{"compound": "Ir3Ge", "space_group": "I4/mcm", "method": "DFT (r2SCAN)", "magnetic moment [μB per atom]": 0.0}
{"compound": "Al₁₆Pd₇Ti₆", "space_group": "#225", "method": "r2SCAN+rVV10", "modulus of rigidity (G) [GPa]": 78, "Young's modulus [GPa]": 197}
{"compound": "SnLiN", "space_group": "#186", "method": "r2SCAN+rVV10", "ΔEf [eV atom⁻¹]": -0.3}
{"compound": "rocksalt CrN", "space_group": "#225", "system": "point defect Neᵢ", "method": "DFT (r2SCAN)", "remark": "with the framework broken", "binding energy Eb of one inserted Ne atom [eV]": -9.66}
{"compound": "Y2NiSi", "space_group": "P21/m", "system": "(100) surface, no spin", "method": "DFT (r2SCAN)", "WF [eV]": 3.0}
{"compound": "ordered Cd₀.₇₅Zn₀.₂₅Te", "space_group": "#121", "method": "DFT (r2SCAN)", "ΔEf [eV atom⁻¹]": -0.6}
{"compound": "Ti₃ON₃", "space_group": "#217", "method": "DFT (r2SCAN)", "surface energy of the most stable facet and termination [J m-2]": 1.08, "work function of the most stable termination of the lowest-energy surface [eV]": 3.91}
{"compound": "Al₁₁HgMg₁₇", "space_group": "#8", "method": "DFT (r2SCAN)", "magnetic moment [μB per atom]": 0.0}
{"compound": "In₂TeSe₂", "space_group": "#9", "method": "DFT (r2SCAN)", "magnetic moment [μB per atom]": 0.0}
{"compound": "Ag₃BaTe₃", "space_group": "#176", "system": "(21-30) face", "method": "the study of adsorption in HSE06 (starting from r2SCAN's structures)", "energy of adsorption of CO from the Heyd–Scuseria–Ernzerhof (HSE06) functional [eV]": -0.34}
{"compound": "MnBa₂Te₃", "space_group": "#62", "system": "(001) face", "method": "r2SCAN+rVV10", "surface energy γ [J m-2]": 0.5}
{"compound": "BiZr₁₆As₁₅", "space_group": "#229", "method": "DFT (r2SCAN)", "modulus of rigidity (G) [GPa]": 66, "Young's modulus [GPa]": 167}